Calculated properties

Within HSE06+D3, indium monoantimonide is found to have a calculated least direct gap of 0.61 eV, a calculated band gap with spin-orbit coupling of 0.35 eV, a density of 5.88 g/cm³ and an energy above competing phases of -110 meV/atom. In experiments on InSb (F-43m), the band gap is 0.18 eV (sphalerite, at Γ), the band gap is 0.17 eV (ZnS type, 298 K) and the density is 5.78 g/cm³ (300 K). Within r2SCAN, the iron nickel phosphide Fe$_{3}$NiP$_{2}$ in No. 38 is found to have a volume of 11.0 Å³/atom. the scandium niobium silicide Sc$_{2}$Nb$_{3}$Si$_{3}$ in No. 38 was studied in r²SCAN+rVV10, where its bulk modulus equals 150 GPa. Na$_{4}$(AsO$_{4}$)(OH) in No. 62 was studied in r²SCAN+rVV10, where its volume equals 12.1 Å³/atom. Within HSE06, the yttrium scandium indium oxide YSc$_{15}$In$_{32}$O$_{72}$ in No. 143 is found to have a calculated band gap of 3.98 eV. Manganese substituting for bismuth in alpha-bismuth orthotantalate was studied in r²SCAN, against HSE06's band edges, where its defect's donor level, below the conduction-band bottom equals 3.23 eV, its defect's acceptor level, above the valence-band top equals 2.24 eV and its defect's deepest level, from the nearer band edge equals 2.22 eV. the rhodium palladium boride RhPdB in No. 59 was studied in r²SCAN+rVV10, where its volume equals 12.2 Å³/atom. The (310) surface plane of cobalt indium nitride Co$_{3}$InN in No. 221 was studied in r2SCAN, where its surface energy equals 1.52 J/m2.